The reaction Ru(dmbd)(CO)3 → Ru(dmbd)(CO)2* + CO (Ru(dmbd)(CO)3 = tricarbonyl(2,3-dimethylbutadiene)ruthenium) on chlorinated monoclinic HfO2(-111), with 2.3 terminal Cl and 6.9 bridging Cl per nm² (1.31 nm² cell, gas at 10 Pa) was studied in transition-state theory on rev-vdW-DF2//r²SCAN+rVV10 (remark: this method missed its lab check on sticking probabilities; includes the strain of a crowded layer), where its log10 of the net turnover frequency in s⁻¹ at 150 °C, neglecting competing reactions equals -14.9, its log10 of the net turnover frequency in s⁻¹ at 250 °C, neglecting competing reactions equals -12.1, its log10 of the net turnover frequency in s⁻¹ at 350 °C, neglecting competing reactions equals -10.2 and its log10 of the net turnover frequency in s⁻¹ at 450 °C, neglecting competing reactions equals -8.7.
H2O adsorbed on a full inhibitor layer of butanoic acid (bound by nPrCOOH + NH2* → C4H7O2* + NH3; 4.3 per nm²) on amorphous Si₃N₄, surface groups: 4.3 NH₂/nm² + 4.3 NH/nm² (10 Pa gas pressure, 1.16 nm² cell) was studied in transition-state theory on optB88-vdW//r²SCAN+rVV10 (remark: r2SCAN+rVV10 missed its lab check on layers' densities and losses; one patch of a glass that a learned potential made; the slab has a lower form), where its log10 of the fractional coverage of physisorbed or chemisorbed intact molecules in equilibrium with the gas at 250 °C, not counting reactions equals -6.2.
The reaction MoF5* + H2 → MoHF4* + HF on O-terminated TiN(111) (a complete O layer on the sites of the next N layer, H on a third of the O) carrying the product of O-H* + MoF₆ → O-MoF₅* + HF (in-plane cell area 0.93 nm²) was studied in rev-vdW-DF2//r²SCAN+rVV10 (remark: not checked against measurements), where its energy barrier with respect to the adsorbed state equals 1.54 eV, its ETS − E(separated reactants) equals 1.43 eV, its reaction energy from the separated reactants to the adsorbed products equals 1.02 eV, its E(separated products) − E(separated reactants) equals 1.11 eV and its product desorption energy equals 0.09 eV.
Within r²SCAN+rVV10, the reaction Ru(tmm)(CO)3 → Ru(tmm)(CO)2* + CO* (Ru(tmm)(CO)3 = tricarbonyl(trimethylenemethane)ruthenium) at a full inhibitor layer of butanethiol (bound by BuSH → C4H9S* + H*; 2.5 per nm²) on clean (100)-oriented TiC surface (in-plane cell area 1.21 nm²) (remark: an unconfirmed saddle) is found to have a net Bader charge of the reacting Ti atom at the TS of 1.75 e, a net Bader charge of the reacting Ru atom at the TS of 0.68 e and a net Bader charge of the reacting C atom at the TS of 0.51 e.